Simulation summary

crystal, symmetry, system, method, volume [Å³ per atom]
GaAl3N2P2, Cmm2, -, PBEsol, 14.9
monoclinic Rb4Au2HCl, P2/m, -, HSE06, 38.8
orthorhombic Sn3Si2, Imm2, -1% [010] uniaxial strain, r2SCAN, 28.5
Mo3HfS7Te, P3m1, -, r2SCAN+D3(BJ), 19.6
HgZn4SSe4, R3m, -0.5% biaxial strain in the (10-10) plane, CAM-B3LYP, 23.6
rhombohedral LiCa2AgBr6, R3, +3% [1-100] uniaxial strain, r2SCAN, 29.2
tetragonal Hg3WN4, I-42m, -, r2SCAN, 16.2
KAlBiH, P3m1, -, TM, 25.3
hexagonal LiVTe2, P63/mmc, -, MS-B86bl, 21.5
PdAuIn2, P-3m1, -, PBEsol, 20.8
orthorhombic In2Ge2Ga2TeSe5, Amm2, -, PBEsol, 23.1
Mg4PtCuGe2, P-6m2, -, PET-OMat-S (machine-learned potential), 17.9